Calculated properties

At the r2SCAN+rVV10 level, F-43m CdTe(110) on P-4m2 AlGaAs2(112) [zincblende (110)] shows a separation work of 0.432 J/m2, a closest atomic contact across the interface of 2.54 Å and a dipole potential step across the interface of -0.219 eV.